AlInO3 (Cm), (001) biaxial strain, ε = -1%
functional: MACE-MPA-0 (machine-learned potential)
energy relative to the unstrained cell: 0.912 meV/atom
mean in-plane stress, positive in tension: -1.016 GPa

Al3AsS3 (R3m)
functional: r2SCAN meta-GGA
density: 2.992 g/cm³
mean distance to the nearest neighbour: 2.444 Å
lattice constant a: 7.644 Å
lattice constant c: 8.295 Å
mean distance from the Al site to its 3 nearest neighbours: 2.516 Å

Ga4B2N3Sb3 (Cm)
functional: PET-MAD-S 1.6 (machine-learned potential)
energy of formation: 0.06 eV/atom

TiVO4 (Cmmm), +0.5% biaxial strain in the (010) plane
functional: DFT (PBEsol)
longest distance from Ti to its first shell of neighbours: 1.993 Å
strain normal to the (010) plane: -0.192 %